polar orthorhombic (Pca21) HfO2 with La on 6.25% of the cation sites and compensating vacancies on 1.56% of the O sites, (111) film at +1% biaxial strain, one quasi-random Hf30La2O63 cell, uniform polarization reversal through the tetragonal structure
functional: HSE06 on r²SCAN+rVV10 geometries
remark: not checked against measurements
switching barrier: 74.6 meV per formula unit

cation-deficient wurtzite AlN with 2.08% of cation sites vacant to compensate Zr on 6.25% of cation sites, (0001)-oriented film at -2% biaxial strain, single Al$_{44}$Zr$_{3}$N$_{48}$ special quasirandom structure, lowest unconstrained polarization-switching path found for 48 formula units
functional: HSE06 on r²SCAN+rVV10 geometries
remark: not checked against measurements
switching barrier: 75.0 meV per formula unit

cation-deficient wurtzite ZnO with 4.17% of cation sites vacant to compensate La on 8.33% of cation sites, zero stress, single Zn$_{42}$La$_{4}$O$_{48}$ SQS, lowest-energy unconstrained switching path found, 48 f.u. reversed
functional: DFT-PBEsol
remark: not checked against measurements
switching barrier: 54.1 meV per formula unit

La,V-codoped polar orthorhombic ZrO$_{2}$ (Pca2₁) with 9.38% La and 9.38% V on the cation sites, zero stress, single Zr$_{26}$La$_{3}$V$_{3}$O$_{64}$ SQS cell, homogeneous polarization switching with polar and spacer layers interchanged
functional: HSE06 on r²SCAN+rVV10 geometries
remark: not checked against measurements; the polar phase is strongly distorted
switching barrier: 28.6 meV per formula unit

Al,Ta-codoped polar orthorhombic ZrO$_{2}$ (Pca2₁) with 6.25% Al and 6.25% Ta on the cation sites, (001)-oriented film at -2% biaxial strain, single Zr$_{28}$Al$_{2}$Ta$_{2}$O$_{64}$ special quasirandom structure, lowest unconstrained polarization-switching path found for 32 formula units
functional: DFT (r2SCAN)
remark: not checked against measurements
switching barrier: 24.8 meV per formula unit

wurtzite AlN co-doped with Zn (8.33% of cation sites) and Hf (8.33% of cation sites), (0001) film, -3% biaxial strain, Al$_{40}$Zn$_{4}$Hf$_{4}$N$_{48}$ SQS cell, homogeneous polarization switching via the h-BN-like structure
functional: r²SCAN+rVV10
remark: not checked against measurements
switching barrier: 591.0 meV per formula unit
energy of the reversed state relative to the start, with the dopants left in place: 5.5 meV per formula unit
spontaneous polarization (half the charge switched along c): 142.1 μC/cm²

polar orthorhombic (Pca21) HfO$_{2}$ with Y on 6.25% of the cation sites and compensating vacancies on 1.56% of the O sites, (001)-oriented film at -3% biaxial strain, single Hf$_{30}$Y$_{2}$O$_{63}$ special quasirandom structure, lowest unconstrained polarization-switching path found for 32 formula units
functional: HSE06 on r²SCAN+rVV10 geometries
remark: not checked against measurements; the path passes a structure below both polar states
switching barrier: 27.8 meV per formula unit

polar orthorhombic Hf$_{0.5}$Zr$_{0.5}$O$_{2}$ (space group Pca2_1) with 6.25% of the cations replaced by Y and 3.12% of the anions replaced by H, stress-free, one Hf$_{15}$Zr$_{15}$Y$_{2}$O$_{62}$H$_{2}$ SQS, homogeneous ferroelectric reversal along the tetragonal-mediated path
functional: DFT (LDA)
remark: not checked against measurements
switching barrier: 51.9 meV per formula unit
energy of the reversed state relative to the start, with the dopants left in place: 18.9 meV per formula unit
spontaneous polarization (half the charge switched along c): 52.2 μC/cm²

Sc,Mo-codoped polar orthorhombic HfO$_{2}$ (Pca2₁) with 12.5% Sc and 6.25% Mo on the cation sites, stress-free, one Hf$_{26}$Sc$_{4}$Mo$_{2}$O$_{64}$ SQS, homogeneous ferroelectric reversal along the tetragonal-mediated path
functional: r²SCAN+rVV10
remark: not checked against measurements; the tetragonal structure is distorted
switching barrier: 53.0 meV per formula unit
energy of the reversed state relative to the start, with the dopants left in place: 2.2 meV per formula unit
spontaneous polarization (half the charge switched along c): 50.6 μC/cm²

wurtzite AlN with Mg on 8.33% of the cation sites and Ti on 8.33% of the cation sites, (0001) film at +1% biaxial strain, one quasi-random Al40Mg4Ti4N48 cell, lowest unconstrained path found for polarization reversal in 48 formula units
functional: r²SCAN+rVV10
remark: not checked against measurements
switching barrier: 76.5 meV per formula unit

Sr,W-codoped polar orthorhombic ZrO$_{2}$ (Pca2₁) with 6.25% Sr and 6.25% W on the cation sites, zero stress, single Zr$_{28}$Sr$_{2}$W$_{2}$O$_{64}$ SQS cell, homogeneous polarization switching with polar and spacer layers interchanged
functional: DFT (r2SCAN)
remark: not checked against measurements
switching barrier: 15.6 meV per formula unit
energy of the reversed state relative to the start, with the dopants left in place: -6.2 meV per formula unit
spontaneous polarization (half the charge switched along c): 48.8 μC/cm²

wurtzite Al$_{0.75}$Sc$_{0.25}$N co-doped with Ca (2.08% of cation sites) and Si (2.08% of cation sites), zero stress, one Al$_{34}$Sc$_{12}$SiCaN$_{48}$ SQS supercell, coherent switching path through the planar layered-hexagonal structure
functional: r²SCAN+rVV10
remark: not checked against measurements
switching barrier: 131.5 meV per formula unit
energy of the reversed state relative to the start, with the dopants left in place: 12.1 meV per formula unit
spontaneous polarization (half the charge switched along c): 117.3 μC/cm²